First-principles data

| Crystal | Symmetry | Theory | Mean atomic volume [Å3/atom] |
|---|---|---|---|
| AlInS3 | Cc, #9 | DFT-r2SCAN | 27.2 |
| ilmenite cadmium metastannate | - | PET-OMAD-S (machine-learned potential) | 13.0 |